crystal; symmetry; case; method; remark; result; observed
Li2HOCl; P4mm; -; r²SCAN+D3(BJ); doubtful; unit cell dimension c 3.691 Å; -
tetragonal Li2 Mg1 Si1 Te4; I-42m, #121; -2% uniaxial strain along [100]; r2SCAN; -; "unit cell dimension c 12.70 Å; mass per unit volume 3.957 g/cm³; nearest-neighbor distance averaged over all atoms 2.615 Å; minimum distance from Li to its nearest neighbors 2.728 Å; longest center-to-vertex distance in the Li coordination polyhedron 2.732 Å; average lateral strain 0.816 %"; -
Mg2SiO4; P-3m1; +3.6% uniaxial strain along [11-20]; r2SCAN; -; "unit cell dimension c 4.759 Å; mass per unit volume 3.144 g/cm³; nearest-neighbor distance averaged over all atoms 1.766 Å; minimum distance from O to its nearest neighbors 1.616 Å; longest center-to-vertex distance in the O coordination polyhedron 1.657 Å; average lateral strain -0.851 %"; unstrained Mg2SiO4 (Pnma): density 3.2 g/cm³ (theoretical density)
tetragonal ordered Hf0.75Zr0.25O2; P-4m2, #115; -2.25% biaxial strain in the (100) plane; PBEsol; -; "unit cell dimension c 10.11 Å; mass per unit volume 9.766 g/cm³; nearest-neighbor distance averaged over all atoms 2.065 Å; minimum distance from Hf to its nearest neighbors 2.050 Å; longest center-to-vertex distance in the Hf coordination polyhedron 2.089 Å; ε⊥ (normal to the (100) plane) 1.857 %"; -
Al5As2Sb3; R3m; -; r2SCAN; doubtful: two programs disagree under PBEsol; unit cell dimension c 51.88 Å; -
Bi2Te3-type In2Te3; R-3m, #166; +1.5% uniaxial strain along [11-20]; r²SCAN+D3(BJ); -; "unit cell dimension c 29.23 Å; mass per unit volume 6.554 g/cm³; nearest-neighbor distance averaged over all atoms 2.924 Å; minimum distance from Te to its nearest neighbors 2.874 Å; longest center-to-vertex distance in the Te coordination polyhedron 3.166 Å; average lateral strain -0.532 %"; "In2Te3 (tetradymite type, R-3m): a = 4.27, c = 29.65 Å (high-pressure phase); unstrained In2Te3 (β, F-43m): density 5.73 g/cm³ (300 K)"
B4 ZnO; -; +1.2% biaxial strain in the (10-10) plane; HSE06; -; "unit cell dimension c 5.286 Å; mass per unit volume 5.594 g/cm³; nearest-neighbor distance averaged over all atoms 1.983 Å; minimum distance from Zn to its nearest neighbors 1.983 Å; longest center-to-vertex distance in the Zn coordination polyhedron 1.996 Å; ε⊥ (normal to the (10-10) plane) -1.261 %"; "unstrained ZnO (P63mc): a = 3.25, c = 5.21 Å; unstrained ZnO (zincite, P63mc): density 5.68 g/cm³ (specific gravity)"
tetragonal Ga1 Ir2 Mg1; P4/mmm, #123; -1.5% biaxial strain in the (100) plane; r2SCAN; -; "unit cell dimension c 3.013 Å; mass per unit volume 14.41 g/cm³; nearest-neighbor distance averaged over all atoms 2.593 Å; minimum distance from Mg to its nearest neighbors 2.593 Å; longest center-to-vertex distance in the Mg coordination polyhedron 2.639 Å; ε⊥ (normal to the (100) plane) 1.121 %"; -
orthorhombic Hf1 Mo1 Nb2; Cmmm, #65; -; PBEsol; -; "unit cell dimension c 6.856 Å; mass per unit volume 10.74 g/cm³; nearest-neighbor distance averaged over all atoms 2.800 Å; mean Hf–neighbor distance (14 nearest neighbors) 3.100 Å"; -
tetragonal Si1 Ta2; I4/mcm, #140; -1.2% uniaxial strain along [100]; r2SCAN; -; "unit cell dimension c 5.061 Å; mass per unit volume 13.54 g/cm³; nearest-neighbor distance averaged over all atoms 2.593 Å; minimum distance from Si to its nearest neighbors 2.531 Å; longest center-to-vertex distance in the Si coordination polyhedron 2.627 Å; average lateral strain 0.399 %"; "unstrained Si1 Ta2 (CuAl2 type, I4/mcm): a = 6.157, c = 5.04 Å; unstrained Si1 Ta2 (tetragonal, I4/mcm): density 13.54 g/cm³ (X-ray density)"
tetragonal Mg2 N2 Zn1; I4/mmm, #139; -1% uniaxial strain along [100]; r2SCAN; -; "unit cell dimension c 12.17 Å; mass per unit volume 4.016 g/cm³; nearest-neighbor distance averaged over all atoms 1.962 Å; minimum distance from Zn to its nearest neighbors 1.834 Å; longest center-to-vertex distance in the Zn coordination polyhedron 1.834 Å; average lateral strain 0.083 %"; -
tetragonal Pt8 Ta1; I4/mmm, #139; -1.6% uniaxial strain along [100]; r2SCAN; -; "unit cell dimension c 3.962 Å; mass per unit volume 20.95 g/cm³; nearest-neighbor distance averaged over all atoms 2.723 Å; minimum distance from Pt to its nearest neighbors 2.695 Å; longest center-to-vertex distance in the Pt coordination polyhedron 2.887 Å; average lateral strain 0.566 %"; -